{"compound": "interstitial O in non-crystalline In-Zn oxide of metal ratio In:Zn = 1:1", "system": "at a site where it rests at charge 0 as a peroxide ion, with O bonded to Zn at 2.04 Å, In at 2.19 Å, In at 2.21 Å, and O bonded to Zn at 2.16 Å, In at 2.23 Å", "method": "HSE06 (relaxed in HSE06)", "remark": "a learned potential made the glass; not checked against measurements, and a related check on crystals missed; one site in one model", "effective correlation energy U [eV]": -0.15}
{"compound": "bare Cu(111) surface", "system": "reaction [C2H3O2]* + Hf(NEtMe)4 → NEtMe* + [C2H3O2]Hf(NEtMe)3* (Hf(NEtMe)4 = tetrakis(ethylmethylamido)hafnium) at a full inhibitor layer of acetic acid (bound by AcOH → C2H3O2* + ½ H2; 6.7 per nm²), less one molecule per cell,, 1.48 nm² surface unit cell, gas-phase pressure of 10 Pa", "method": "transition-state theory on optB88-vdW//r2SCAN+rVV10", "remark": "not checked against measurements; an unconfirmed saddle; with estimated vibrations", "log10 of the rate constant from the adsorbed state in s⁻¹ at 250 °C": -2.5}
{"compound": "α-cristobalite SiO2(101) with 2.4 OSiMe3 and 2.4 OH per nm²", "system": "Cl atom (bonded to Hf; accepting an H bond from O; one of 4 alike) of intact adsorbed HfCl4, coverage 0.61 per nm²", "method": "HSE06 ΔSCF on r2SCAN+rVV10 geometries", "remark": "its lab check passed, but had no case like this; one of several forms of this termination", "BE(Cl 2p3/2) relative to E_vac of the surface prior to adsorption (single-line experimental calibration) [eV]": 204.11}
{"compound": "bare W(110) surface", "system": "reaction MoCl5 → MoCl5* (between the inhibitors) at a full inhibitor layer of ethanol (bound by EtOH → C2H5O* + ½ H2; 6.7 per nm²), 1.48 nm² surface unit cell, gas-phase pressure of 10 Pa", "method": "transition-state theory on rev-vdW-DF2//r2SCAN+rVV10", "remark": "not checked against measurements; each molecule is taken to wait as the bound ion; from a constrained structure, not a true saddle; the adsorbed precursor is ionized, so this holds only at about one per cell; the inhibitors move aside, over an unknown barrier; the product can fall back, so it assumes a further step that takes 1 s; the top may be a constrained point on the way into the layer; with estimated vibrations", "log10 of the net rate per site in s⁻¹ at 250 °C, ignoring competing reactions": -6.4, "log10 of the net rate per site in s⁻¹ at 400 °C, ignoring competing reactions": -6.2, "log10 of the net rate per site in s⁻¹ at 550 °C, ignoring competing reactions": -7.7}